Computed values

Q: What does r2SCAN meta-GGA give for MgP4 (P21/c)?
A: The enthalpy of formation is -0.40 eV/atom.

Task: estimate the r2SCAN meta-GGA result for RhBO3 (R-3c).
Answer: enthalpy of formation -1.76 eV/atom